r²SCAN+U predicts that Rh2WO6 in P-31m (temperature: 300) has a κph ∥ c (300 K, BTE, r2SCAN with Hubbard U) of 28.02 W/(m·K).
r²SCAN+U gives CsCuO2 in Cmcm (temperature: 300) a κph ∥ c (300 K, BTE, r2SCAN with Hubbard U) of 11.70 W/(m·K).
r²SCAN+U gives BaCu6O4 in Pnna (temperature: 300) a κph ∥ c (300 K, BTE, r2SCAN with Hubbard U) of 1.01 W/(m·K).
r²SCAN+U predicts that BaCu14O8 in F222 (temperature: 300) has a κph ∥ c (300 K, BTE, r2SCAN with Hubbard U) of 1.43 W/(m·K).
r²SCAN+U predicts that Pt2TiO6 in P4_2/mnm (temperature: 300) has a κph ∥ c (300 K, BTE, r2SCAN with Hubbard U) of 36.34 W/(m·K).
r²SCAN+U predicts that SrPb3Cu8O8 in P-1 (temperature: 300) has a κph ∥ c (300 K, BTE, r2SCAN with Hubbard U) of 1.48 W/(m·K).
r²SCAN+U gives PtTiO4 in Cmmm (temperature: 300) a κph ∥ c (300 K, BTE, r2SCAN with Hubbard U) of 48.66 W/(m·K).
r²SCAN+U gives VO(AsO4) in C2 (temperature: 300) a κph ∥ c (300 K, BTE, r2SCAN with Hubbard U) of 7.19 W/(m·K).
r²SCAN+U gives LiCo4AlO8 in F-43m (temperature: 300) a κph ∥ c (300 K, BTE, r2SCAN with Hubbard U) of 76.32 W/(m·K).
r²SCAN+U gives cuprite (Cu2O) (temperature: 300, grain: 50) a κph ∥ c (300 K, BTE, r2SCAN with Hubbard U) of 2.96 W/(m·K) and a r2SCAN+U lattice thermal conductivity at 300 K for a grain size of 50 nm, normalized to the bulk value of 87 %. In the lab, it shows a thermal conductivity of 0.0558 W/(cm K) (299.6 K, 99.96% pure, large single crystal).
r²SCAN+U gives Ni2In2O7 in Fd-3m (temperature: 300, grain: 50) a κph ∥ c (300 K, BTE, r2SCAN with Hubbard U) of 7.41 W/(m·K) and a r2SCAN+U lattice thermal conductivity at 300 K for a grain size of 50 nm, normalized to the bulk value of 53 %.
r²SCAN+U predicts that CsCuO in P2_1/c (temperature: 300) has a κph ∥ c (300 K, BTE, r2SCAN with Hubbard U) of 0.34 W/(m·K).
r²SCAN+U predicts that 3R-AgCoO2 (temperature: 300, grain: 50) has a κph ∥ c (300 K, BTE, r2SCAN with Hubbard U) of 42.41 W/(m·K) and a r2SCAN+U lattice thermal conductivity at 300 K for a grain size of 50 nm, normalized to the bulk value of 39 %.
r²SCAN+U predicts that Zn2Mo3O8 in P6_3mc (temperature: 300) has a κph ∥ c (300 K, BTE, r2SCAN with Hubbard U) of 7.07 W/(m·K).
r²SCAN+U+rVV10 gives alpha-V2O5 in Pmmn (temperature: 300) a κph ∥ c (300 K, BTE, r2SCAN with Hubbard U) of 3.74 W/(m·K). In experiments on it, the thermal conductivity is 4.4 W/(m K) (298 K).
r²SCAN+U gives Cu3GeTa3O11 in R-3c (temperature: 300) a κph ∥ c (300 K, BTE, r2SCAN with Hubbard U) of 2.30 W/(m·K).